Simulation summary

hexagonal U5Si4 (uranium silicide) (#191) by DFT-r2SCAN -> maximum local moment m_max 2.38 μ_B, J_s 0.00 T, abs((N_↑ − N_↓)/(N_↑ + N_↓)) at E_F 0.00 %, energy advantage of parallel spin alignment over the best alternative arrangement -11 meV per magnetic atom
BiIrMo3O12 (R-3) by DFT-r2SCAN -> formation enthalpy -1.77 eV/atom
PrNbRu2 (P4/mmm) by DFT-r2SCAN -> V/N 18.7 Å^3/atom
triclinic BaNiAs2O7 (#2) by r2SCAN+U -> incompressibility 53 GPa